[r2SCAN meta-GGA] interstitial O at the asymmetric 53° grain boundary (12 -10 -2 3)/(-4 -6 10 13) in hcp Ru, site ranked 12 of 161 from the most stable by a learned potential, 0.77 solute atoms per nm² (remark: it moved off that site as it relaxed): closest O-Ru approach = 2.00 Å, Bader-analysis charge state of the oxygen solute (negative = electrons gained) = -0.98 e, Voronoi atomic volume at the oxygen solute = 12.2 Å^3
[rev-vdW-DF2//r2SCAN+rVV10] clean Ge(001)-(2×1) under −3.0% biaxial strain, neutral Si atom on Ge's site, cell cross-section 1.20 nm² parallel to the surface (remark: r2SCAN+rVV10 missed its lab check): layer-9-to-top-layer segregation energy, negative values favour segregation = 0.22 eV, E_seg, 9th → 2nd layer (negative if favorable) = 0.03 eV, segregation energy from the ninth to the third atomic layer (between the dimer rows), negative if favourable = 0.01 eV, layer-9-to-layer-3 segregation energy, beneath-dimer-row position, negative values favour segregation = -0.02 eV, ΔE_seg (L9 → L4, trough site between dimer rows), <0 favourable = 0.04 eV, segregation energy from layer 9 to layer 4 (beneath a dimer row), negative if favorable = -0.02 eV
[r2SCAN+rVV10] a 3-layer stack of H-MoTe2 in AbA CaC AcA stacking, sites lettered from the bottom, anions in capitals: interlayer spacing between layers 1 and 2 from the bottom (nearest atomic planes) = 3.569 Å, interlayer spacing between layers 2 and 3 from the bottom (nearest atomic planes) = 3.527 Å
[r2SCAN meta-GGA] CdS [P6₃mc], I2 stacking fault on (0001), normal strain of −3% across the plane (negative = compressive), σ⊥ held at the resulting value and its work included: expansion normal to the fault plane = 0.013 Å, electron potential-energy step across the fault, towards the cation face = -0.110 eV
[r2SCAN-D4//ωB97X-D3(BJ)] gas-phase dissociation GaMe(OiPr) → GaMe + OiPr (remark: not checked against measurements): BDE(0 K) = 2.44 eV
[rev-vdW-DF2] CHC* → C2* + H* on the Ni/Si-terminated NiSi(010) surface (lattice parameters b < a < c) (remark: the surface itself rearranges): dTS(C-H), breaking bond = 1.61 Å, imaginary frequency of the transition state (magnitude, rigid slab) = 965 cm-1, net atomic Bader charges summed over the adsorbate in the transition state = -1.75 e, zero-point energy correction to the forward activation energy = -0.14 eV
[ωB97X-D3(BJ)] gaseous Pt(MeCp)Me3, name: trimethyl(methylcyclopentadienyl)platinum: ZPE correction = 6.105 eV
[ωB97X-D3(BJ)] gaseous GeF2Cl⁺, singlet, cation of: chlorodifluorogermyl radical: ZPE correction = 0.176 eV
[transition-state theory on r2SCAN+rVV10] amorphous Al₂O₃ surface with an OH density of 7.2 nm⁻², reaction [C2H5O]* + Mo(CO)6 → [C2H5O]Mo(CO)5* + CO at a full inhibitor layer of ethanol (bound by EtOH + OH* → C2H5O* + H2O; 5.4 per nm²), less one molecule per cell,, 1.11 nm² surface unit cell, gas-phase pressure of 10 Pa (remark: not checked against measurements; one patch of a glass that a learned potential made; the slab has a lower form; with estimated vibrations): log10(net TOF / s⁻¹) at 150 °C, without competing reactions = -14.1, log10(net TOF / s⁻¹) at 250 °C, without competing reactions = -11.4, log10(net TOF / s⁻¹) at 350 °C, without competing reactions = -9.6
[ωB97M-V/SMD//B3LYP-D4] the first transition state in the aqueous cleavage of the Si-Si bond of SiH2(SiH3)-SiH3 (a cluster model of silicon) by F⁻, 3 further explicit waters, etchant at 1 mol/L, associative path; at this point: Si-F forms: Si-Si WBO (bond to leaving group) = 0.98, q_IAO(central Si) = 0.38 e, intrinsic atomic orbital (IAO) charge of the departing silicon = 0.37 e, Wiberg index of the developing Si···F bond = 0.16
[r2SCAN meta-GGA] a-InGaZnO (In:Ga:Zn = 3:1:2), O atom (neighbours Zn at 1.98 Å (which has 4 O), In at 2.14 Å (6 O), In at 2.23 Å (6 O), In at 2.24 Å (6 O)), pristine, quenched model 2 (remark: not checked against measurements; a learned potential made the glass): initial-state O 1s core-level binding energy shift relative to the O average in the defect-free film = 0.06 eV
[PBEsol + Landauer transport] sigma-3 asymmetric tilt grain boundary (111̄)/(1̄1̄5) with tilt axis [11̄0] in fcc Cu (remark: the same calculation in r2SCAN missed its lab check; a lower structure may exist): AR = 0.120 fΩ m², average electron reflection coefficient, incident from the (111̄) grain = 11.2 %, average electron reflection coefficient, incident from the (1̄1̄5) grain = 12.6 %, areal Landauer conductance = 0.9902 ×10¹⁵ S/m²
[LAK on r2SCAN geometries] amorphous Ga-Zn oxide (Ga:Zn = 5:1), O atom (bonded to 3 Ga; 4.00 Å from the defect) at an O vacancy (charge +2; the missing O was bonded to 3 Ga and 1 Zn; nearest metals Ga at 2.1 Å, Ga at 2.3 Å, Ga at 2.8 Å, Zn at 2.9 Å and Ga at 3.1 Å) (remark: such values missed their lab check; a learned potential made the glass; includes a lasting rearrangement of the glass): ¹⁷O quadrupole coupling constant (C_Q) = 5.33 MHz
[transition-state theory on r2SCAN+rVV10] fluorinated silicate glass (SiOF) containing 7 at.% F (Si₃₆F₈O₆₈ cell), one H2 molecule, bottleneck of one cell, ring = 7 Si + 7 O, d(bottleneck center–nearest atom) = 2.06 Å in the unperturbed host, guest–host d_min = 2.37 Å for H···O (remark: not checked against measurements; the glass is a bond-switching model; uncertain by an order of magnitude or more; a real film may be far more permeable): log₁₀[P/(mol m⁻¹ s⁻¹ Pa⁻¹)] (that cell, dilute gas, 25 °C) = -18.0, log₁₀[P/(mol m⁻¹ s⁻¹ Pa⁻¹)] (that cell, dilute gas, 200 °C) = -16.0, log₁₀[P/(mol m⁻¹ s⁻¹ Pa⁻¹)] (that cell, dilute gas, 400 °C) = -15.0, log₁₀[P/(mol m⁻¹ s⁻¹ Pa⁻¹)] (that cell, dilute gas, 900 °C) = -13.8
[r2SCAN + T-matrix and Boltzmann transport] ZB InP, Mn-on-In substitution, charge state -1, 5 unpaired electrons, free-carrier scattering neglected, defect concentration 1 × 10²⁰ cm⁻³ (remark: this method missed its lab check on dopants that give free carriers; the defect's scattering is probably a little low; leaves out scattering by the defect's spin or reorientation; the change in the bonds probably reaches beyond the atoms calculated): lattice thermal conductivity κL at room temperature including only the force-constant perturbation of the defect = 47.6 W m⁻¹ K⁻¹
[r2SCAN on r2SCAN+rVV10 geometries] HfO₂(1̄11) (monoclinic, clean surface), surface Hf atom (bonded to H and 6 O; 0.8 Å below the adsorbate-free surface's top heavy atom) beside reacted SiH4 (split into SiH3 (on O) and H (on Hf)), surface coverage 0.76 nm⁻² (remark: other products may be lower): net Bader charge of the hafnium atom in the ground state = 2.56 e, net Bader charge of the core-ionized hafnium atom, core-hole charge included = 2.64 e